DFT results

revTPSS predicts that filled skutterudite Os4LaSb12 has a length of lattice vector a of 9.307 Å. When it is measured, a = 9.303 Å (filled skutterudite).